Calculated properties

crystal & space group & method & result \\
\hline
K2 O3 Th1 & C2/m & r2SCAN & ΔEf -2.81 eV/atom \\
K2 Mn1 Te6 U2 & C2/m & HSE06 & theoretical smallest direct band-gap energy Eg,dir 1.55 eV \\
Ni5Pt6Al & C2/m & r2SCAN & ΔEf -0.32 eV/atom \\
Ag2 Ce1 F8 Sr1 & Pmmm & r2SCAN & principal component of the electric field gradient at the silver site 3.40 ×10²¹ V/m²; quadrupole asymmetry parameter for silver 0.10; principal component of the electric field gradient at the strontium site -6.56 ×10²¹ V/m²; quadrupole asymmetry parameter for strontium 0.60; magnitude of e²qQ/h at the Sr site 48.4 MHz; highest pure quadrupole resonance frequency of strontium 7.83 MHz \\